Formula; Case; Theory; Remark; Quadrupole coupling C_Q of ¹⁷O [MHz]
amorphous InGaZnO4; "O atom (bonded to 1 In, 1 Ga and 1 Zn; to 1 In, 1 Ga and 2 Zn without the defect; 1.86 Å from the defect) at interstitial H (charge -1; as a hydroxyl; nearest metals Ga at 2.2 Å, Zn at 2.4 Å, Ga at 2.4 Å, In at 2.9 Å and Ga at 3.0 Å)"; LAK on r2SCAN geometries; "such values missed their lab check; a learned potential made the glass; metals trap two of the electrons, and in HSE06 such forms are almost never as stable as charge +1; includes a lasting rearrangement of the glass"; 4.23